Calculated properties

Fe$_3$Pt$_2$Pd(001) (space group P2/m) (19.6 Å film) was studied in DFT (PBEsol), where its nearest-neighbor distance averaged over all atoms equals 2.624 Å, its extent of the slab's atomic coordinates along the surface normal equals 17.36 Å and its shortest interatomic distance equals 2.585 Å. SrPdP(001) (space group P2$_1$3) (9.5 Å film) was studied in DFT (PBEsol), where its workfunction equals 3.6 eV. Substitutional Pt on the Ir site in D019 MoIr$_3$ (1 in 18) was studied in HSE06 hybrid DFT, where its electronic density of states near the Fermi level (within about 0.4 eV) equals 0.497 states/eV per atom. A neutral Sr-on-Ba antisite in BaSrZnAs$_2$ (space group Cmc2$_1$) (30-atom cell, from the pure elements) was studied in HSE06 hybrid DFT (remark: doubtful: it includes the strain energy of another functional's geometry), where its ΔE$_f$ equals 0.2 eV. MgHg$_2$Zn$_2$Te$_5$(11$\bar{2}$0) (space group R3m) (4.5 Å film) was studied in HSE06 hybrid DFT, where its CBM depth below vacuum equals 3.2 eV. YCuSTe(100) (space group P2$_1$/c) (12.4 Å film) was studied in HSE06 hybrid DFT, where its calculated band gap equals 1.2 eV. Cd$_2$Zn$_3$S$_5$(100) (space group C2) (13.2 Å film) was studied in HISS, where its CBM depth below vacuum equals 4.0 eV. Within r2SCAN meta-GGA, a neutral Au vacancy defect in AuCu$_3$ (space group P6$_3$/mmc) (24-atom cell) is found to have an avg. 1NN radial relaxation around the defect (+ outward, − inward) of -0.059 Å and a maximum host-atom displacement of 0.063 Å. Within rVV10, a neutral Sb-on-As antisite in Al$_4$AsSb$_3$ (space group P3m1) (72-atom cell, from the pure elements) (remark: doubtful: it includes the strain energy of another functional's geometry) is found to have a ΔE$_f$ of 0.6 eV. Within DFT (PBEsol), substitutional Cs on the Ba site in BaGe$_6$ (space group P2$_1$/m) (1 in 4) is found to have an electronic density of states near the Fermi level (within about 0.4 eV) of 0.317 states/eV per atom. In substituting for Al (next to 1 N) in Ga2AlNP2 (space group P3m1) (16.7% In) was studied in BEEF-vdW, where its calculated energy of the lowest unoccupied state relative to the highest occupied state equals 0.000 eV. C substituting for N (site 1 of 3) in In2Al2N3P (space group Pm) (1 in 12) was studied in HSE06 hybrid DFT (remark: doubtful: it includes the strain energy of another functional's geometry), where its substitution energy E$_{sub}$ equals 2.3 eV. Within DFT-LDA, a neutral Zn-on-Co antisite (next to 6 Co, 5 Si and 2 Zn) in Co$_4$ZnSi$_3$ (space group R3) (32-atom cell) is found to have an electronic density of states near the Fermi level (within about 0.4 eV) of 0.696 states/eV per atom, a net μ$_{spin}$ per cell of 0.021 μB and a largest local magnetic moment (spin contribution) of 0.002 μB. Within HSE06 hybrid DFT, substitutional Nb on the Hf site in Hf$_2$ZrTaSi$_2$ (space group Fmm2) (1 in 12) is found to have a substitution energy E$_{sub}$ of 0.3 eV. Within optPBE-vdW, CaMnF$_6$(100) (space group C2/m) (11.7 Å film) is found to have an ionisation energy of 8.2 eV. Substitutional As on the N site (next to 3 In and 1 Sc) in Sc$_2$In$_3$AlN$_6$ (space group P31m) (1 in 18) was studied in DFT (PBEsol), where its substitution energy E$_{sub}$ equals 2.1 eV. The (001) surface of Ti2Fe3Pt4 (space group C2/m) (23.0 Å film) was studied in DFT (PBEsol), where its specific surface energy equals 2.6 J/m2. AgCuAl$_3$(110) (space group I4mm) (7.9 Å film) was studied in PBEsol+D3(BJ), where its electronic density of states near the Fermi level (within about 0.2 eV) equals 0.457 states/eV per atom. Within HSE06 hybrid DFT, Pb substituting for Tl in KTlI2 (space group R-3m) (1 in 7) is found to have a cell parameter a of 5.124 Å, a c-axis length of 23.92 Å, an avg. dopant–NN distance (6 neighbors) of 3.530 Å and a relative variation of the volume per atom of -0.250 %. In2Zn2YLa(11-20) (space group P-3m1, #164) (4.6-Å-thick slab) was studied in AM05, where its workfunction equals 3.3 eV. Within r²SCAN+SOC, VRh(100) (space group Cmmm) (17.3 Å film) is found to have a workfunction of 4.6 eV. AgSn (space group I4/m) was studied in r2SCAN meta-GGA, where its electronic density of states near the Fermi level (within about 0.2 eV) equals 0.362 states/eV per atom. Substitutional Si on the In site (next to 3 As and 1 Sb) in In$_3$GaAsSb$_3$ (space group R3m) (1 in 12) was studied in r2SCAN meta-GGA, where its substitution energy E$_{sub}$ equals 1.7 eV. Within DFT (PBEsol), WPt$_5$Cu$_4$(110) (space group P4/mmm) (7.8 Å film) is found to have a specific surface energy of 2.3 J/m2. A neutral Ti vacancy defect (site 4 of 4) in Ti$_4$WAl$_2$C$_3$ (space group R3m) (40-atom cell) was studied in r2SCAN meta-GGA, where its electronic density of states near the Fermi level (within about 0.4 eV) equals 0.368 states/eV per atom. Substitutional Cd on the Sb site in a sheet of ScSbSe$_3$ (1 in 4) was studied in r²SCAN+rVV10, where its substitution energy E$_{sub}$ equals -0.1 eV. CrZrCN (space group R3m) was studied in PBEsol+DMFT (remark: not the ground state), where its maximum PM-phase persistent d-shell moment equals 2.603 μB and its max. d-shell μ$_{inst}$ equals 2.959 μB. Within r²SCAN+rVV10, Mg5HfAu6 (space group P-1) is found to have an electronic density of states near the Fermi level (within about 0.4 eV) of 0.349 states/eV per atom. Within r2SCAN meta-GGA, Al substituting for Mo in NbMoSi2C4 (space group P3m1) (1 in 4) is found to have an electronic density of states near the Fermi level (within about 0.4 eV) of 0.400 states/eV per atom. Within PET-OMAD-S (machine-learned potential), MoAl(100) (space group P4/nmm) (4.8 Å film) is found to have a specific surface energy of 2.7 J/m2. Y2H2BrI3 (space group P3m1) was studied in HSE06+D3(BJ), where its calculated largest energy gap near the Fermi level equals 3.821 eV and its calculated energy of the lowest unoccupied state relative to the highest occupied state equals 3.821 eV. K2NiF4-type dicalcium silicate(100) (7.1 Å film) was studied in DFT-LDA (remark: doubtful: it includes the strain energy of another functional's geometry), where its specific surface energy equals 1.5 J/m2.